Calculated properties

β-Li3N in P63/mmc (+2.25% biaxial strain in the (10-10) plane, other dimensions held) was studied in HSE06@PBE, where its calculated E_gap equals 2.27 eV. As measured, unstrained Li3N (P6/mmm) has a band gap of 2.2 eV (300 K). Within hybrid DFT (HSE06), Sn4Ge2SeTe5 in P3m1 (+3% biaxial strain in the (0001) plane) is found to have a calculated E_gap of 0.50 eV. Within PBE0@PBE, ordered AlP0.5As0.25Sb0.25 in Cm, monoclinic (+1.5% [010] uniaxial strain) is found to have a calculated E_gap of 2.14 eV. Within WC, a freestanding sheet of PbSnO2 is found to have a calculated E_gap of 2.51 eV.